DFT results

ordered Sn0.2Ge0.8Te [Cm] / DFT (PBEsol) / min. Te–1NN distance: 2.834 angstrom / longest Te bond length in the first coordination shell: 3.235 angstrom
SnHfSe2Te2 [Pm] / r²SCAN+D3(BJ) / min. Te–1NN distance: 2.893 angstrom / longest Te bond length in the first coordination shell: 2.952 angstrom
SnGe4SeTe4 [Cm] / r2SCAN meta-GGA / min. Te–1NN distance: 2.797 angstrom / longest Te bond length in the first coordination shell: 3.358 angstrom
GeBiSbTe4 [P2/m] / DFT (PBE) / min. Te–1NN distance: 2.960 angstrom / longest Te bond length in the first coordination shell: 3.369 angstrom
Te [C2/m] / DFT (PBEsol) / min. Te–1NN distance: 3.092 angstrom / longest Te bond length in the first coordination shell: 3.246 angstrom
Sn3Pb4Te7 [C2/m] / DFT (PBE) / min. Te–1NN distance: 3.207 angstrom / longest Te bond length in the first coordination shell: 3.289 angstrom
Bi4Sb2Te9 [C2/m] / PBE+D3(BJ) / min. Te–1NN distance: 2.998 angstrom / longest Te bond length in the first coordination shell: 3.240 angstrom
InTe [C2/m] / PBE+D3(BJ) / min. Te–1NN distance: 2.905 angstrom / longest Te bond length in the first coordination shell: 2.929 angstrom
RuSTe [Cm] / DFT (PBEsol) / min. Te–1NN distance: 2.538 angstrom / longest Te bond length in the first coordination shell: 2.862 angstrom